Calculated properties

(010) SrAuSbSe3 surface (No. 11), film thickness 6.0 Å by r2SCAN meta-GGA (remark: doubtful: it includes the strain energy of another functional's geometry) => surface energy σ 0.48 J/m^2
(100) NiAl2 surface (No. 139), film thickness 6.0 Å by HSE03 (remark: doubtful: it includes the strain energy of another functional's geometry) => surface energy σ 1.57 J/m^2
(10-11) Sc4IrCo2 surface (No. 166), film thickness 11.2 Å by r2SCAN meta-GGA => surface energy σ 1.67 J/m^2
MgSO4 (I41/amd), (110) surface, 11.6 Å film by LAK (remark: doubtful: it includes the strain energy of another functional's geometry) => surface energy σ 0.61 J/m^2
Cu3Al4 (R-3m), (11-20) surface, 5.6 Å film by r2SCAN meta-GGA => surface energy σ 1.23 J/m^2
(10-10) Zr3RhPd2Al3 surface (No. 189), film thickness 18.5 Å by r2SCAN+rVV10 (remark: doubtful: it includes the strain energy of another functional's geometry) => surface energy σ 2.24 J/m^2
(110) WIr surface (No. 123), film thickness 11.7 Å by DFT (PBEsol) => surface energy σ 3.81 J/m^2
(100) K2LiScCl6 surface (No. 87), film thickness 13.8 Å by r2SCAN+rVV10 => surface energy σ 0.41 J/m^2
(001) Pt6Ni5P surface (No. 71), film thickness 17.2 Å by HSE12s (remark: doubtful: it includes the strain energy of another functional's geometry) => surface energy σ 1.34 J/m^2
(110) La2BiTe surface (No. 141), film thickness 9.2 Å by HISS (remark: doubtful: it includes the strain energy of another functional's geometry) => surface energy σ 0.86 J/m^2
(100) RbNa2SbO4 surface (No. 121), film thickness 8.9 Å by MS-PBEl (remark: doubtful: it includes the strain energy of another functional's geometry) => surface energy σ 0.45 J/m^2
Sc6In2O (Fm-3m), (111) surface, 10.3 Å film by HSE06 hybrid DFT (remark: doubtful: it includes the strain energy of another functional's geometry) => surface energy σ 1.22 J/m^2